First-principles data

Ca2Y3ScO8 (space group Cm) was studied in r²SCAN, where its formation energy from the elements equals -3.7 eV atom⁻¹.
Within OFR2, Ta₄MnRu (space group Pmmn) (remark: doubtful: it includes the strain energy of another functional's geometry) is found to have a formation energy from the elements of -0.2 eV atom⁻¹.